Computed values

Within r²SCAN+rVV10, an F atom (bonded to 2 Ti of the surface) of reacted F2 (split into 2 × F (on Ti)) on chlorinated rutile TiO2(110), with 2.6 terminal Cl and 2.6 bridging Cl per nm² (0.87 nm⁻² coverage) (remark: other products may be lower) is found to have a shortest F–Ti bond length to the surface of 1.94 angstrom, a length of the longest bond from fluorine to surface titanium of 2.01 angstrom and a height above the topmost non-hydrogen atom of the adsorbate-free surface of -1.3 angstrom.